{"formula": "Mg3CdTe4", "sg": "P-43m", "case": "Nb on Cd's site, an ordered alloy", "xc": "DD-RSH-CAM", "nearest-neighbour distance dNN of Nb (neighbour: Te), charge -1 [Å]": 2.85, "Nb dopant offset from the lattice site at q = -1 [Å]": 0.01}